DFT results

Q: What does r²SCAN give for TaMoC [P3m1]?
A: The Fermi-level density of states g(E_F) in the presence of SOC is 0.34 per eV per atom.

Task: estimate the r²SCAN result for Y3Pd12Sb [P4/mmm].
Answer: Fermi-level density of states g(E_F) in the presence of SOC 0.27 per eV per atom

Task: estimate the r²SCAN+rVV10 result for Sc2BiSb [R-3m].
Answer: Fermi-level density of states g(E_F) in the presence of SOC 0.17 per eV per atom

Task: estimate the r²SCAN result for Ba2Pt4Sn3Bi [P-4m2].
Answer: Fermi-level density of states g(E_F) in the presence of SOC 0.52 per eV per atom

Q: What does r²SCAN give for FePt4 [R-3m]?
A: The Fermi-level density of states g(E_F) in the presence of SOC is 0.96 per eV per atom and the binding energy per atom relative to free atoms (SOC included) is 5.17 eV/atom.

Task: estimate the r²SCAN result for Ni5Rh2Ir [I4/mmm].
Answer: Fermi-level density of states g(E_F) in the presence of SOC 1.18 per eV per atom and binding energy per atom relative to free atoms (SOC included) 4.94 eV/atom

Q: What does r²SCAN give for Sc3Au2Al4 [C2/m]?
A: The Fermi-level density of states g(E_F) in the presence of SOC is 0.55 per eV per atom.

Q: What does r²SCAN give for FePd2Au2 [I4/mmm]?
A: The Fermi-level density of states g(E_F) in the presence of SOC is 0.41 per eV per atom.

Task: estimate the r²SCAN result for Mg2Hf2Rh3 [R-3m].
Answer: Fermi-level density of states g(E_F) in the presence of SOC 0.53 per eV per atom and binding energy per atom relative to free atoms (SOC included) 5.19 eV/atom

Q: What does r²SCAN give for YAuAl [Pnma]?
A: The Fermi-level density of states g(E_F) in the presence of SOC is 0.50 per eV per atom.

Q: What does r²SCAN give for Ba2LaIrO6 [Fm-3m]?
A: The Fermi-level density of states g(E_F) in the presence of SOC is 0.26 per eV per atom.

Task: estimate the r²SCAN result for PdAuSe4 [P2/m].
Answer: Fermi-level density of states g(E_F) in the presence of SOC 0.44 per eV per atom

Q: What does r²SCAN give for Hf6VZn5 [Cmmm]?
A: The Fermi-level density of states g(E_F) in the presence of SOC is 0.49 per eV per atom and the binding energy per atom relative to free atoms (SOC included) is 4.21 eV/atom.

Q: What does r²SCAN give for CaAu2Sn2 [C2/m]?
A: The Fermi-level density of states g(E_F) in the presence of SOC is 0.35 per eV per atom.

Task: estimate the r²SCAN result for Ca2InSn3 [Cmmm].
Answer: Fermi-level density of states g(E_F) in the presence of SOC 0.44 per eV per atom

Q: What does r²SCAN+rVV10 give for CuIn2Te4 [C2/m]?
A: The Fermi-level density of states g(E_F) in the presence of SOC is 0.20 per eV per atom.

Task: estimate the r²SCAN result for Ba2Pt5Ga4 [Fmmm].
Answer: Fermi-level density of states g(E_F) in the presence of SOC 0.36 per eV per atom

Task: estimate the r²SCAN+rVV10 result for BaCu2BiSb [P4/nmm].
Answer: Fermi-level density of states g(E_F) in the presence of SOC 0.35 per eV per atom

Task: estimate the r²SCAN result for Pd4AgSb [C2/m].
Answer: Fermi-level density of states g(E_F) in the presence of SOC 0.41 per eV per atom

Q: What does r²SCAN give for Sr3Zn2Sn2 [Immm]?
A: The Fermi-level density of states g(E_F) in the presence of SOC is 0.38 per eV per atom.

Task: estimate the r²SCAN result for TiCoPtIn [F-43m].
Answer: Fermi-level density of states g(E_F) in the presence of SOC 0.24 per eV per atom

Q: What does r²SCAN give for Li3PrSb2 [P-3m1]?
A: The Fermi-level density of states g(E_F) in the presence of SOC is 0.03 per eV per atom.

Q: What does r²SCAN give for Ag3PuF8 [C2/m]?
A: The Fermi-level density of states g(E_F) in the presence of SOC is 0.67 per eV per atom.

Task: estimate the r²SCAN result for La3Ir2B2N3 [I4/mmm].
Answer: Fermi-level density of states g(E_F) in the presence of SOC 0.22 per eV per atom and binding energy per atom relative to free atoms (SOC included) 6.41 eV/atom